IrCu7 [P4/mmm] by DFT-PBEsol => electronic DOS in a window of about ±0.2 eV centered on the Fermi energy 0.489 states/eV per atom, GH 59.94 GPa, Young's modulus (Voigt–Reuss–Hill average) 162.7 GPa, single-crystal elastic constant C11 227.8 GPa, single-crystal elastic constant C12 173.7 GPa, single-crystal elastic constant C13 170.3 GPa
BaMgAg [I4/mmm] by DFT-HSE06 => electronic DOS in a window of about ±0.2 eV centered on the Fermi energy 0.588 states/eV per atom
Co2AgAl3 [P4/mmm] by r2SCAN+rVV10 => electronic DOS in a window of about ±0.2 eV centered on the Fermi energy 0.470 states/eV per atom, Drude plasma energy ħω_p averaged over directions 4.262 eV, Drude plasma frequency for light polarized in the basal plane 3.859 eV, Drude plasma energy ħω_p along the c axis 4.971 eV, orientation-averaged ρλ product 13.49 10⁻¹⁶ Ω m², basal-plane ρλ 14.99 10⁻¹⁶ Ω m²
Sc3NiAl5 [P-62m], on the lattice of La3NiAl5 by SCAN => electronic DOS in a window of about ±0.2 eV centered on the Fermi energy 0.404 states/eV per atom
Hf2N (dihafnium nitride) [I41/amd], on the lattice of Ti2N by DFT-HSE06 => electronic DOS in a window of about ±0.2 eV centered on the Fermi energy 0.282 states/eV per atom
Y2In2S [R-3m], +2% biaxial strain in the (0001) plane, other dimensions held by DFT-r2SCAN => electronic DOS in a window of about ±0.2 eV centered on the Fermi energy 0.600 states/eV per atom, strain energy 7.432 meV atom⁻¹, ⟨σ∥⟩ (tension positive) 2.135 GPa
hcp Ag [P63/mmc], +2.25% shear strain between [0001] and [11-20] by r2SCAN+SOC => electronic DOS in a window of about ±0.2 eV centered on the Fermi energy 0.267 states/eV per atom, average electron speed at the Fermi level 14.10 10⁵ m/s, strain energy 0.459 meV atom⁻¹, shear stress 0.511 GPa
Nb3AsP2 [P-6m2] by DFT (LDA) => electronic DOS in a window of about ±0.2 eV centered on the Fermi energy 0.281 states/eV per atom